Relaxed structures from a DFT study of interstitial B near the interface of SiO2 on Si3N4

They can include metastable forms and reference structures, such as a clean host or a free molecule. Learned potentials proposed many of the starting structures, and made any amorphous part.

A periodic cell (BH11N81O75Si97, net moment 1 μB), relaxed in r2SCAN:
265
Lattice="11.3 0 0 0 11.3 0 0.0291 0.0511 25.4063" pbc="T T T"
O 6.284 10.165 0.155
O 10.511 10.703 0.243
O 10.373 3.516 0.266
O 9.017 5.949 0.287
N 1.786 6.487 0.339
Si 6.885 8.658 0.252
Si 3.227 9.712 0.31
Si 9.213 2.414 0.437
N 10.721 7.924 0.42
O 5.092 5.867 0.773
N 4.181 8.326 0.831
N 1.671 9.28 0.854
Si 6.269 4.722 1.048
N 3.773 11.127 1.098
Si 1.24 2.411 1.191
B 0.004 3.937 1.239
N 7.956 3.161 1.312
Si 3.569 3.877 1.347
Si 5.492 10.898 1.321
Si 9.984 6.668 1.352
N 6.239 1.009 1.709
N 9.239 1.063 1.681
O 2.778 2.513 1.742
Si 10.642 0.035 1.77
N 5.156 3.527 1.75
N 6.641 7.996 1.836
N 11.21 5.402 1.879
Si 1.574 6.169 1.962
Si 7.719 1.617 2.148
N 0.631 1.129 2.175
N 2.734 4.986 2.359
Si 5.024 8.402 2.382
N 7.132 5.327 2.453
Si 1.245 9.241 2.537
Si 5.482 2.155 2.78
N 10.959 9.941 2.756
N 5.172 10.032 2.832
Si 7.955 3.908 2.894
N 9.184 7.117 2.869
H 10.203 9.274 2.875
Si 3.731 11.015 2.894
Si 7.408 6.957 2.953
N 1.391 7.561 3.055
Si 10.97 4.498 3.419
N 7.033 2.532 3.526
H 3.712 6.772 3.469
N 2.333 10.201 3.491
N 4.29 1.24 3.679
N 9.458 3.792 3.748
N 4.412 7.463 3.697
Si 0.7 1.712 3.854
N 0.919 3.435 3.891
Si 2.412 4.253 3.881
H 9.719 1.87 4.097
N 10.449 1.264 4.442
Si 9.681 6.695 4.505
N 11.171 5.944 4.558
N 6.855 7.401 4.592
N 2.452 5.691 4.745
Si 1.333 6.902 4.718
N 1.941 1.133 4.931
N 3.471 3.525 5.01
Si 3.509 1.855 5.132
N 8.448 5.541 5.092
Si 1.878 10.707 5.096
H 7.436 2.444 5.231
Si 5.267 7.205 5.165
Si 9.038 4.01 5.481
N 0.314 10.382 5.666
Si 10.277 0.293 5.777
N 9.311 7.75 5.838
Si 7.816 6.836 5.921
N 8.086 2.697 5.993
Si 3.333 4.991 5.978
N 4.899 5.657 6.025
N 1.826 7.691 6.215
N 3.075 10.124 6.219
N 8.921 10.658 6.272
H 10.878 4.986 6.386
H 5.557 10.668 6.401
N 5.069 8.264 6.561
N 4.17 1.518 6.703
N 10.174 4.319 6.679
Si 3.351 8.506 6.79
Si 9.312 9.06 6.888
Si 4.285 11.111 6.961
N 10.741 0.838 7.307
N 2.287 5.158 7.379
Si 5.817 5.253 7.438
N 7.03 6.536 7.397
Si 0.36 10.621 7.375
Si 7.48 2.469 7.572
N 6.074 3.523 7.663
Si 1.821 6.781 7.744
N 7.712 9.134 7.745
Si 7.993 10.873 7.754
N 6.808 0.846 7.923
Si 6.341 8.115 7.857
N 10.766 9.27 7.956
N 1.637 0.186 8.145
Si 4.681 2.533 8.096
N 0.594 3.143 8.274
Si 10.26 3.784 8.264
N 3.165 7.675 8.32
Si 0.538 1.477 8.407
N 8.939 2.7 8.528
Si 1.965 4.05 8.639
N 4.225 10.816 8.691
N 4.916 5.532 8.847
N 3.276 3.079 8.893
N 0.581 6.933 8.952
Si 5.67 0.346 9.236
N 8.89 11.149 9.195
Si 0.241 8.59 9.31
Si 4.3 7.002 9.439
Si 2.605 10.945 9.434
N 5.624 8.13 9.466
Si 9.416 1.447 9.605
N 10.225 4.841 9.614
H 5.276 4.97 9.611
N 5.105 1.834 9.714
N 1.7 9.529 9.874
N 11.101 1.252 9.974
N 1.712 4.813 10.176
H 9.39 4.78 10.179
Si 0.251 5.724 10.222
N 6.478 10.626 10.299
Si 3.579 2.28 10.425
N 2.426 0.973 10.672
Si 8.062 11.158 10.684
Si 5.871 9.121 10.846
N 10.907 8.672 10.902
N 8.446 1.558 10.999
N 3.866 6.483 11.034
H 8.799 7.034 11.062
Si 0.664 0.845 11.377
Si 2.934 5.008 11.359
Si 1.181 9.198 11.475
N 3.691 3.467 11.713
Si 9.978 7.529 11.785
N 11.171 6.238 11.856
O 7.042 8.721 11.937
N 4.466 9.171 11.908
N 8.715 10.729 12.238
Si 3.771 7.629 12.319
N 0.959 10.663 12.287
N 2.042 7.998 12.408
Si 9.097 1.142 12.505
N 10.795 1.579 12.6
O 2.242 5.401 12.791
O 5.643 4.739 12.922
Si 1.159 6.599 12.949
Si 7.44 9.921 13.008
N 6.096 11.055 13.034
Si 4.566 3.534 13.246
N 9.628 8.156 13.34
Si 4.611 10.245 13.311
H 10.197 8.976 13.533
O 3.27 11.14 13.528
O 5.449 2.241 13.58
O 8.073 1.601 13.705
N 4.67 7.043 13.752
Si 1.71 10.742 13.813
Si 6.028 5.957 13.919
O 7.478 6.745 13.914
Si 6.527 1.131 13.965
Si 0.147 1.888 14.126
O 1.278 3.033 14.121
O 0.844 6.87 14.528
Si 8.428 7.942 14.54
O 0.903 0.545 14.643
O 3.651 3.742 14.614
O 1.551 9.414 14.687
N 7.571 9.436 14.659
N 4.843 9.538 14.891
O 10.326 2.275 15.201
Si 4.527 7.908 15.244
O 6.2 5.15 15.329
Si 2.285 3.278 15.384
O 6.386 0.522 15.478
Si 1.547 8.008 15.469
Si 6.277 10.181 15.632
O 3.064 7.603 15.842
O 9.134 7.78 15.982
O 2.445 1.871 16.235
O 5.654 7.398 16.325
O 1.536 4.36 16.385
Si 6.347 5.965 16.717
Si 10.271 2.037 16.795
O 10.52 5.788 16.813
O 0.83 8.236 16.89
O 8.755 1.624 17.093
Si 9.323 6.784 17.239
O 6.124 9.948 17.238
O 0.088 0.972 17.251
O 7.846 6.09 17.328
Si 1.697 0.908 17.367
Si 0.257 4.679 17.373
O 1.976 10.585 17.479
O 10.635 3.379 17.59
O 5.489 5.142 17.771
Si 1.229 9.262 18.098
O 4.678 2.822 18.436
Si 7.986 1.798 18.494
O 6.845 0.71 18.63
O 7.288 3.258 18.608
Si 5.821 10.794 18.594
O 2.252 1.595 18.732
O 9.692 7.494 18.665
O 11.1 9.706 18.73
O 4.373 0.193 18.761
Si 5.816 3.926 18.771
O 0.723 5.148 18.833
Si 3.81 1.663 19.166
O 2.122 8.421 19.189
Si 9.99 8.842 19.541
O 9.093 1.447 19.613
O 8.563 9.563 19.762
O 6.029 9.872 19.913
O 5.768 4.636 20.216
O 3.849 6.555 20.22
Si 0.784 4.998 20.442
Si 2.528 7.484 20.471
O 3.887 2.085 20.725
O 1.865 3.829 20.724
Si 7.367 9.879 20.827
O 1.326 6.466 20.914
O 10.62 8.75 21.047
O 10.663 4.568 21.146
Si 4.844 5.613 21.114
Si 8.999 1 21.165
O 7.68 0.066 21.438
O 10.26 0.075 21.575
Si 3.117 3.239 21.561
O 2.908 8.468 21.714
O 8.968 2.441 21.901
O 4.004 4.533 21.998
O 5.786 6.558 22.006
O 7.217 8.79 22.01
Si 10.853 9.972 22.12
Si 10.03 3.601 22.323
O 1.132 10.27 22.365
O 2.6 2.487 22.877
O 11.25 2.751 22.933
Si 6.792 7.476 22.869
Si 2.204 9.21 22.956
O 8.13 6.641 23.236
O 9.255 4.439 23.462
O 10.125 9.482 23.477
Si 1.326 3.013 23.707
O 1.443 4.691 23.719
O 1.28 8.142 23.768
O 3.702 6.55 24.025
O 3.238 9.813 24.063
Si 8.348 5.453 24.321
N 6.126 7.815 24.409
H 8.906 1.892 24.542
Si 2.55 5.516 24.579
O 6.969 4.816 24.917
O 1.316 2.074 25.018
Si 9.97 9.348 25.075
O 3.351 4.253 25.204
Si 4.75 7.132 25.159
Si 1.075 8.008 25.36
O 8.458 8.969 25.391

A periodic cell (BH11N81O75Si97, charge +1), relaxed in r2SCAN:
265
Lattice="11.3 0 0 0 11.3 0 0.0291 0.0511 25.4063" pbc="T T T"
Si 9.591 3.186 0.143
O 6.314 10.111 0.098
Si 6.899 8.606 0.234
O 8.954 6.001 0.333
N 1.769 6.414 0.305
Si 3.253 9.716 0.271
O 10.424 10.684 0.311
N 10.736 7.904 0.412
O 4.986 5.928 0.833
N 4.21 8.347 0.793
N 1.703 9.254 0.819
O 0.878 3.548 0.949
B 11.062 4.243 0.962
Si 1.389 1.969 1.054
N 3.807 11.117 1.063
Si 6.108 4.82 1.165
Si 5.552 10.924 1.243
N 8.391 2.985 1.284
Si 3.543 3.752 1.343
Si 9.945 6.752 1.402
N 6.276 1.078 1.52
O 2.837 2.323 1.681
N 5.141 3.537 1.792
N 6.652 7.931 1.812
N 11.131 5.431 1.882
Si 1.626 6.129 1.943
Si 10.482 11.167 1.903
Si 7.86 1.451 2.048
N 0.466 1.105 2.153
N 8.973 0.329 2.347
N 2.747 4.908 2.325
N 7.184 5.264 2.431
Si 5.064 8.416 2.359
Si 1.339 9.203 2.518
Si 5.591 2.125 2.717
Si 8.063 3.825 2.793
N 11.072 9.81 2.792
N 5.262 10.052 2.764
N 9.167 7.147 2.904
Si 3.818 11.012 2.875
Si 7.409 6.919 2.971
N 1.482 7.514 3.012
H 10.338 9.213 3.147
N 7.138 2.497 3.376
H 3.693 6.846 3.457
N 2.413 10.193 3.46
Si 10.984 4.623 3.554
N 4.381 1.235 3.654
N 9.509 3.865 3.722
N 4.429 7.498 3.681
H 9.701 1.224 3.784
Si 0.65 1.747 3.84
N 0.902 3.472 3.768
Si 2.422 4.246 3.866
N 10.436 1.356 4.498
Si 9.667 6.742 4.548
N 11.191 6.039 4.568
N 6.848 7.369 4.588
N 2.459 5.684 4.719
Si 1.394 6.936 4.706
N 1.959 1.157 4.838
N 3.459 3.523 4.997
Si 3.546 1.853 5.092
N 8.483 5.559 5.119
Si 1.895 10.726 5.057
H 7.435 2.423 5.187
Si 5.262 7.216 5.167
Si 9.037 3.992 5.449
N 0.345 10.392 5.657
Si 10.295 0.312 5.782
Si 7.81 6.837 5.941
N 9.291 7.783 5.858
N 8.045 2.72 5.96
Si 3.333 4.991 5.97
N 4.889 5.669 6.02
N 1.864 7.71 6.191
N 3.088 10.152 6.196
N 8.934 10.683 6.276
H 10.866 4.997 6.388
H 5.565 10.686 6.398
N 10.198 4.279 6.633
N 5.08 8.283 6.552
N 4.171 1.536 6.682
Si 3.368 8.539 6.786
Si 9.312 9.094 6.908
Si 4.294 11.133 6.955
N 10.771 0.851 7.3
N 2.281 5.173 7.36
Si 5.804 5.268 7.445
N 7.019 6.551 7.409
Si 0.388 10.634 7.364
Si 7.469 2.485 7.552
N 6.065 3.542 7.662
Si 1.832 6.801 7.735
N 7.711 9.16 7.749
Si 7.992 10.901 7.75
N 6.802 0.867 7.916
Si 6.343 8.139 7.866
N 10.779 9.291 7.949
N 1.655 0.2 8.145
Si 4.676 2.547 8.093
Si 10.267 3.782 8.236
N 0.601 3.152 8.267
N 3.171 7.699 8.31
Si 0.552 1.486 8.414
N 8.939 2.706 8.495
Si 1.965 4.066 8.632
N 4.229 10.83 8.683
N 4.899 5.55 8.849
N 3.275 3.096 8.889
N 0.588 6.955 8.934
Si 5.67 0.364 9.236
N 8.889 11.169 9.19
Si 0.248 8.611 9.306
Si 4.296 7.024 9.445
Si 2.611 10.959 9.44
N 5.621 8.15 9.47
Si 9.413 1.468 9.595
N 10.226 4.856 9.57
H 5.254 4.983 9.611
N 5.098 1.85 9.71
N 1.705 9.542 9.877
N 11.098 1.27 9.972
H 9.361 4.857 10.092
N 1.709 4.835 10.161
Si 0.245 5.74 10.199
N 6.477 10.647 10.3
Si 3.572 2.295 10.426
N 2.422 0.988 10.672
Si 8.061 11.181 10.681
N 10.901 8.691 10.891
Si 5.869 9.143 10.854
N 8.44 1.586 10.984
N 3.856 6.503 11.037
H 8.79 7.055 11.037
Si 0.652 0.867 11.381
Si 2.923 5.024 11.355
Si 1.171 9.217 11.475
N 3.665 3.477 11.72
N 11.161 6.253 11.833
Si 9.967 7.545 11.767
O 7.042 8.747 11.941
N 4.464 9.186 11.917
N 8.707 10.765 12.242
Si 3.758 7.649 12.324
N 0.941 10.682 12.284
N 2.028 8.016 12.412
Si 9.078 1.183 12.5
N 10.783 1.609 12.603
O 2.224 5.413 12.783
O 5.593 4.747 12.947
Si 1.142 6.611 12.937
Si 7.437 9.95 13.011
N 6.086 11.076 13.042
Si 4.514 3.545 13.273
N 9.616 8.164 13.325
Si 4.608 10.258 13.323
H 10.181 8.986 13.52
O 3.256 11.135 13.534
O 5.393 2.251 13.622
O 8.034 1.654 13.679
N 4.648 7.066 13.763
Si 1.694 10.754 13.809
Si 6.001 5.973 13.924
O 7.453 6.757 13.905
Si 6.503 1.158 13.97
Si 0.101 1.896 14.147
O 1.157 3.11 14.236
O 0.825 6.871 14.52
Si 8.415 7.947 14.525
O 0.918 0.581 14.634
O 3.58 3.757 14.635
O 1.496 9.432 14.688
N 7.574 9.45 14.659
N 4.847 9.563 14.912
O 10.227 2.153 15.212
O 6.182 5.175 15.339
Si 4.508 7.935 15.254
Si 2.233 3.299 15.447
O 6.397 0.541 15.486
Si 1.514 8.019 15.456
Si 6.292 10.199 15.64
O 3.037 7.642 15.842
O 9.12 7.763 15.969
O 2.428 1.869 16.25
O 5.621 7.42 16.349
O 1.517 4.347 16.524
Si 6.318 5.99 16.725
Si 10.223 1.963 16.807
O 10.491 5.781 16.858
O 0.79 8.229 16.88
O 8.746 1.493 17.2
Si 9.293 6.792 17.244
O 0.08 0.947 17.271
O 6.183 9.971 17.258
Si 1.686 0.883 17.36
Si 0.176 4.641 17.437
O 7.811 6.114 17.355
O 1.971 10.56 17.475
O 10.541 3.341 17.558
O 5.456 5.153 17.769
Si 1.202 9.247 18.083
O 4.676 2.783 18.341
Si 7.96 1.79 18.567
O 7.268 3.255 18.57
Si 5.835 10.766 18.629
O 2.249 1.56 18.73
Si 5.786 3.903 18.718
O 9.662 7.513 18.669
O 11.087 9.72 18.729
O 4.374 0.151 18.752
O 6.829 0.703 18.782
O 0.498 5.056 18.965
Si 3.819 1.635 19.102
O 2.055 8.373 19.188
Si 9.979 8.856 19.534
O 9.024 1.557 19.765
O 8.564 9.599 19.771
O 6.024 9.825 19.949
O 5.707 4.572 20.188
O 3.788 6.51 20.177
Si 2.478 7.445 20.462
O 3.91 2.12 20.643
Si 0.691 4.964 20.555
O 1.749 3.765 20.798
Si 7.369 9.827 20.852
O 1.286 6.425 20.964
O 10.604 8.758 21.048
Si 4.793 5.577 21.06
Si 8.951 0.973 21.265
O 10.595 4.574 21.424
Si 3.101 3.211 21.503
O 7.667 11.296 21.532
O 10.255 0.089 21.618
O 2.897 8.426 21.694
O 3.939 4.525 21.966
O 5.739 6.522 21.954
O 7.289 8.668 21.995
O 8.926 2.382 22.123
Si 10.859 9.971 22.123
O 1.143 10.258 22.347
Si 10.034 3.487 22.497
O 2.671 2.374 22.803
Si 6.787 7.367 22.827
Si 2.209 9.188 22.932
O 11.27 2.661 23.072
O 8.064 6.355 23.161
O 10.163 9.483 23.495
Si 1.445 2.849 23.697
O 1.497 4.537 23.743
O 1.295 8.115 23.754
O 9.253 4.154 23.965
O 3.708 6.493 24.014
O 3.258 9.794 24.023
N 6.166 7.707 24.391
Si 8.207 5.436 24.465
Si 2.587 5.432 24.573
O 1.473 1.727 24.885
H 10.015 1.941 24.994
O 6.886 4.747 25.076
Si 4.727 7.143 25.135
Si 9.966 9.337 25.085
O 3.406 4.173 25.197
Si 1.092 7.976 25.343
O 8.467 8.839 25.312

A periodic cell (BH11N81O75Si97, charge -2, net moment 1 μB), relaxed in r2SCAN:
265
Lattice="11.3 0 0 0 11.3 0 0.0291 0.0511 25.4063" pbc="T T T"
O 6.289 10.232 0.2
O 9.037 6.068 0.275
N 1.739 6.49 0.329
Si 6.907 8.731 0.279
Si 3.278 9.725 0.331
O 10.505 10.812 0.252
Si 9.117 2.507 0.361
O 10.28 3.661 0.448
N 10.744 7.989 0.427
O 5.202 5.791 0.768
N 1.687 9.339 0.823
N 4.201 8.311 0.856
N 7.712 3.171 0.987
Si 6.487 4.564 1.024
N 3.808 11.15 1.123
Si 1.261 2.509 1.179
B 0.017 4.097 1.169
Si 3.63 3.954 1.375
Si 9.98 6.755 1.389
Si 5.533 10.952 1.406
N 9.199 1.254 1.661
O 2.781 2.591 1.724
Si 10.582 0.187 1.762
N 5.179 3.541 1.793
N 6.661 8.059 1.849
N 6.282 1.02 1.896
N 11.18 5.406 1.939
Si 1.596 6.216 1.978
Si 7.69 1.891 2.127
N 0.572 1.294 2.152
N 2.742 5.036 2.366
Si 5.035 8.423 2.413
N 7.199 5.375 2.457
Si 1.219 9.302 2.5
N 10.934 10.047 2.67
Si 5.46 2.195 2.854
Si 7.482 7.024 2.927
N 9.226 7.23 2.884
N 5.16 10.051 2.879
Si 3.722 11.043 2.922
N 1.423 7.611 2.974
N 2.301 10.257 3.487
N 7.005 2.69 3.561
Si 7.694 4.289 3.643
H 3.654 6.887 3.57
H 10.667 10.013 3.647
N 4.25 1.282 3.711
Si 10.849 4.693 3.651
N 4.438 7.504 3.733
N 0.813 3.534 3.819
Si 0.653 1.801 3.85
N 9.408 3.848 3.867
Si 2.32 4.362 3.888
H 9.688 1.862 4.061
N 10.416 1.256 4.416
Si 10.211 7.565 4.429
N 11.06 6.035 4.639
N 6.921 7.295 4.564
N 2.332 5.807 4.747
Si 1.194 7.098 4.737
N 1.894 1.215 4.915
N 3.369 3.61 5.006
Si 3.454 1.938 5.131
Si 1.867 10.775 5.103
Si 5.319 7.215 5.177
H 7.649 2.077 5.33
N 7.727 4.932 5.277
Si 8.996 3.827 5.619
N 0.302 10.478 5.664
Si 10.217 0.355 5.824
Si 7.846 6.557 5.822
N 9.236 7.582 5.906
Si 3.265 5.1 5.954
N 4.853 5.698 6.02
N 8.306 2.315 6.083
N 3.105 10.172 6.174
N 1.897 7.759 6.266
N 8.941 10.587 6.294
H 5.595 10.752 6.256
H 10.587 5.239 6.427
N 5.133 8.305 6.553
N 4.168 1.566 6.665
N 9.989 4.495 6.783
Si 3.403 8.553 6.8
Si 9.279 8.962 6.916
Si 4.338 11.151 6.878
N 7.047 6.511 7.347
N 10.695 0.854 7.362
N 2.282 5.208 7.39
Si 5.854 5.227 7.371
Si 0.327 10.639 7.373
Si 7.517 2.385 7.617
N 6.132 3.488 7.577
Si 1.868 6.836 7.766
Si 6.399 8.079 7.843
N 7.758 9.107 7.832
Si 8.053 10.832 7.806
N 6.839 0.783 7.936
N 10.772 9.249 7.935
N 1.614 0.205 8.126
Si 4.697 2.559 8.053
N 0.572 3.18 8.213
Si 10.238 3.832 8.319
N 3.236 7.694 8.34
Si 0.521 1.502 8.446
N 8.944 2.722 8.601
Si 1.962 4.067 8.614
N 4.266 10.8 8.595
N 4.969 5.498 8.815
N 3.291 3.107 8.861
N 0.613 6.959 8.965
Si 5.673 0.33 9.206
Si 0.262 8.616 9.308
N 8.927 11.16 9.253
Si 4.359 6.971 9.423
Si 2.641 10.953 9.375
N 5.682 8.094 9.471
N 5.148 1.853 9.642
H 5.343 4.938 9.573
Si 9.45 1.468 9.686
N 10.225 4.89 9.659
N 1.716 9.544 9.851
N 11.138 1.341 10.037
N 1.713 4.817 10.164
Si 0.273 5.759 10.224
H 9.461 4.734 10.3
N 6.459 10.632 10.313
Si 3.622 2.262 10.375
N 2.585 0.911 10.58
Si 8.04 11.177 10.708
Si 5.873 9.113 10.835
N 10.913 8.716 10.896
N 8.392 1.572 11.026
N 3.887 6.473 11.019
H 8.808 7.076 11.057
Si 2.938 5.006 11.335
Si 0.779 1.084 11.496
Si 1.181 9.286 11.462
N 3.705 3.473 11.68
Si 9.989 7.574 11.773
N 11.178 6.277 11.856
N 4.459 9.17 11.898
O 7.015 8.72 11.963
Si 3.759 7.633 12.29
N 0.951 10.738 12.279
N 8.652 10.751 12.278
N 2.045 8.04 12.399
Si 8.998 1.173 12.564
N 10.614 1.623 12.697
O 2.25 5.436 12.767
O 5.65 4.719 12.949
Si 1.168 6.64 12.931
Si 7.385 9.937 13.019
N 6.04 11.059 13.055
Si 4.521 3.545 13.232
N 9.621 8.189 13.337
Si 4.561 10.245 13.301
H 10.156 9.037 13.509
O 5.334 2.225 13.623
O 3.249 11.158 13.56
O 7.95 1.639 13.748
N 4.665 7.038 13.744
Si 1.667 10.813 13.803
Si 6.023 5.958 13.921
O 7.478 6.748 13.929
Si 6.431 1.134 13.993
Si 0.086 1.95 14.125
O 1.201 3.125 14.156
O 0.833 6.908 14.515
Si 8.419 7.966 14.53
O 3.606 3.804 14.6
O 0.881 0.619 14.661
N 7.532 9.441 14.673
O 1.502 9.476 14.692
N 4.805 9.536 14.892
Si 4.5 7.907 15.226
O 10.33 2.366 15.275
O 6.2 5.173 15.35
Si 2.244 3.339 15.373
Si 1.523 8.061 15.444
O 6.307 0.52 15.51
Si 6.231 10.176 15.635
O 3.033 7.624 15.822
O 9.133 7.814 15.979
O 2.433 1.94 16.244
O 5.615 7.418 16.335
O 1.535 4.424 16.411
Si 6.337 6.005 16.723
Si 10.291 2.1 16.845
O 10.498 5.824 16.851
O 0.83 8.28 16.889
O 8.774 1.679 17.136
O 0.093 1.017 17.303
Si 9.312 6.842 17.251
O 6.109 9.956 17.256
Si 1.703 0.959 17.362
Si 0.264 4.735 17.398
O 7.83 6.155 17.351
O 1.988 10.634 17.476
O 10.667 3.426 17.676
O 5.495 5.181 17.791
Si 1.243 9.307 18.087
O 4.702 2.865 18.446
Si 7.999 1.838 18.526
O 6.864 0.741 18.633
O 7.301 3.297 18.649
Si 5.835 10.827 18.596
O 2.273 1.633 18.735
O 9.68 7.568 18.675
O 11.123 9.752 18.743
O 4.391 0.235 18.771
Si 5.832 3.974 18.791
O 0.76 5.244 18.838
Si 3.828 1.706 19.165
O 2.148 8.474 19.182
O 9.105 1.494 19.648
Si 10.003 8.907 19.56
O 8.584 9.643 19.792
O 6.049 9.933 19.934
O 5.795 4.695 20.231
O 3.885 6.621 20.228
Si 0.823 5.074 20.44
Si 2.564 7.554 20.474
O 3.913 2.14 20.723
O 1.9 3.897 20.721
O 1.366 6.535 20.927
Si 7.383 9.957 20.854
O 10.693 4.647 21.125
Si 4.881 5.684 21.13
O 10.636 8.822 21.067
Si 9.023 1.072 21.207
O 7.695 0.147 21.469
O 10.279 0.142 21.623
Si 3.154 3.303 21.557
O 2.944 8.542 21.709
O 8.998 2.532 21.915
O 4.036 4.596 22
O 5.824 6.631 22.014
O 7.219 8.881 22.039
Si 10.882 10.032 22.157
Si 10.074 3.69 22.318
O 1.167 10.32 22.384
O 2.645 2.541 22.871
O 11.306 2.826 22.881
Si 6.826 7.549 22.895
Si 2.245 9.256 22.975
O 8.204 6.743 23.179
O 9.375 4.552 23.483
O 10.176 9.542 23.517
Si 1.37 3.091 23.677
O 1.489 4.76 23.685
O 1.326 8.169 23.761
O 3.756 6.585 24.071
O 3.289 9.846 24.075
Si 8.405 5.573 24.294
H 9.227 1.935 24.448
N 6.171 7.863 24.438
Si 2.586 5.57 24.591
O 7.011 4.962 24.806
O 1.283 2.191 25.003
Si 9.995 9.428 25.124
O 3.333 4.285 25.226
Si 4.842 7.093 25.224
Si 1.09 8.046 25.357
O 8.472 9.06 25.387
